First-principles data

DFT (r2SCAN) predicts that YZnAl in P63/mmc has a bulk modulus B of 76 GPa.

DFT (r2SCAN) predicts that LiNi2As2 in I4/mmm has a bulk modulus B of 87 GPa.

DFT (r2SCAN) gives Co$_2$O$_5$Pt in C2/c a bulk modulus B of 227 GPa.

DFT (r2SCAN) predicts that Li2TaNbO4 in P-6m2 has a bulk modulus B of 164 GPa.

r2SCAN+rVV10 predicts that K2NiO2 in Immm has a bulk modulus B of 73 GPa.

DFT (r2SCAN) gives FeV$_3$ in Pm$\bar{3}$n (treated as non-magnetic) a bulk modulus B of 232 GPa.

r2SCAN+rVV10 predicts that AgAsCa in P$\bar{6}$2m has a bulk modulus B of 70 GPa.

DFT (r2SCAN) predicts that LiCaN in P-62m has a bulk modulus B of 87 GPa.